Computed values

Pd2Si in #189, sodium diffusion by exchange with a vacancy, substitutional on the Pd site, paired with V_Pd by RPBE on r²SCAN geometries (remark: the same calculation in r2SCAN missed its lab check) → activation energy of diffusion at a fixed vacancy concentration 0.97 eV
reaction RhCp(CO)2* + H* → Rh(CO)2* + CpH* on Rh(100) by optB88-vdW//rev-vdW-DF2 (remark: the same calculation in rev-vdW-DF2 missed its lab check; an adsorbate's ring lies on the surface, and has nearly left its metal; the saddle is only one stage's, and another may be higher; DFT didn't follow the whole path) → activation barrier from the separately adsorbed reactants 1.00 eV
rutile TiO2, technetium substituting for titanium (TcTi), charge 0, spin 3/2, about D2h symmetry, nucleus: Ti with 6 O at 1.93 to 2.00 Å, 2.98 Å from the atom with the most spin, mean of 2 alike by HSE (remark: not checked against measurements) → quadrupole coupling eQVzz/h of ⁴⁷Ti -18.5 MHz, field-gradient asymmetry η 0.86
Re in #194, unsupported (10-10) film with a thickness of 1.19 nm, made, 10 atomic layers, both surfaces Re-terminated and cleaved 0.80 Å above the next layer, T = 300 K, transport along [0001] by PBEsol on rescaled r²SCAN geometries (remark: not checked against measurements) → ballistic conductance per width 16.2 G₀/nm, ballistic conductance per cross-sectional area 1.06 ×10¹⁵ S/m², ratio to the bulk's ballistic conductance per area 0.689, ratio to the bulk's conductivity (at the same constant relaxation time) 0.442